PtNiTi4 in P4/mmm / DFT (PBEsol) / incompressibility 164 GPa
Li2RbKTe2 in P4mm / PET-OMat-S (machine-learned potential) / incompressibility 19 GPa
Pd6RhPtMn in Cm / MACE-MPA-0 (machine-learned potential) (remark: not the ground state) / incompressibility 166 GPa
AlNiCoRu in I-4m2 / DFT (PBEsol) / incompressibility 212 GPa